{"compound": "hexagonal MoN₂", "space_group": "P6₃/mmc", "method": "r²SCAN", "volume [Å³/atom]": 9.4}
{"compound": "monoclinic Ta₃Nb₂Sn₂Te₂", "space_group": "Cm", "method": "PBE", "volume [Å³/atom]": 21.5}